DFT results

| compound | theory | result |
|---|---|---|
| NV⁻ defect in diamond strained by (+2, +2, +2)% | PBE | zero-phonon line 1.715 eV; Huang-Rhys factor S 1.89; Stark dipole along z 2.36 D |
| C_B(0,0) C_B(1,1) C_B(2,0) C_N(0,-1) C_N(0,0) C_N(1,1) defect in hBN under (+1, 0)% strain | ΔSCF with r²SCAN (spin-purified singlet) | zero-phonon line 1.684 eV |
| neutral OV center in 3C-SiC with a back C atom under (+2, +2, −2)% strain | ΔSCF r²SCAN | zero-phonon line 0.8766 eV |
| OV⁰ defect in cubic SiC with one carbon atom in a back position | r²SCAN | zero-phonon line 1.340 eV; Huang-Rhys factor S 1.38; radiative lifetime 22.8 ns |